DFT-r2SCAN gives a Zn atom (bonded to 4 O; 2.99 Å from the defect) at interstitial H (charge -1; as a hydroxyl; nearest metals Zn at 2.2 Å, In at 2.4 Å, Zn at 2.4 Å, Zn at 2.7 Å and Zn at 3.0 Å) in amorphous mixed oxide of indium, gallium and zinc in the atomic proportions 1:1:2 (remark: not checked against measurements; a learned potential made the glass; it may ionize in a larger cell; metals trap two of the electrons, and in HSE06 such forms are almost never as stable as charge +1; without the cell's charged background, about 0.2 eV higher per unit of positive charge; with the core hole its sign may differ) an initial-state Zn 1s binding-energy shift (relative to its element's mean in the defect-free film) of 0.30 eV and an initial-state Zn 1s binding-energy shift (relative to the same atom without the defect) of 0.10 eV.